formula  space group  system  method  result  expt.
AgIn  Pm-3m  -  DFT (PBE)  volume per atom 21.8 Å³ per atom  -
Nd2Li3Ag  R-3m  -  DFT (PBEsol)  mass per unit volume 5.223 g cm⁻³; nearest-neighbor distance averaged over all atoms 2.966 angstrom; lattice constant a 5.558 angstrom; lattice constant c 14.88 angstrom; average nearest-neighbor distance at the 16-coordinate Nd site 3.399 angstrom  -
ScInO3  R3c  -1% biaxial strain in the (0001) plane  DFT-LDA  theoretical E_g 2.87 eV  -
SrAsFeMnO6  R3  -  MS2  net magnetic moment μ 0.20 μB per atom  -
AuCdIn8  C222  -  DFT (PBEsol)  volume per atom 25.1 Å³ per atom  -
Hf2TiNbO8  P1  -  SevenNet-0 (machine-learned potential)  G_Hill 74.59 GPa; isotropic Young's modulus in the Voigt–Reuss–Hill (VRH) scheme 192.6 GPa; Poisson's ratio from the Hill-averaged bulk and shear moduli 0.291; v_L (polycrystal) 5.708 km s⁻¹; polycrystalline transverse sound velocity 3.099 km s⁻¹; Debye temperature derived from elastic moduli 460.8 K  -
SiO2  Pna21  -  GW (G₀W₀@PBE)  theoretical E_g 8.81 eV  SiO2 (quartz, P3121): band gap = 9.0 eV (approximate)
SrCuO2  P4/mmm  on the lattice of CaCuO2  MACE-MPA-0 (machine-learned potential)  K_0 194 GPa  -
GeS2  P42/mnm  on the lattice of SnS2  r2SCAN meta-GGA  near-Fermi-level density of states (DOS, window half-width ≈ 0.2 eV) 0.253 states/eV per atom  -
4H-silicon carbide  -  -3% biaxial strain in the (0001) plane  GFN1-xTB (tight binding)  theoretical minimum direct band gap 3.014 eV  unstrained SiC (3C, F-43m): smallest direct gap = 6.0 eV (298 K)
RuWO5  Amm2  -  PET-OMat-S (machine-learned potential)  G_Hill 86.55 GPa; isotropic Young's modulus in the Voigt–Reuss–Hill (VRH) scheme 224.8 GPa  -
Mn3SO6  R3  -  DFT (PBEsol)  net magnetic moment μ 0.50 μB per atom  -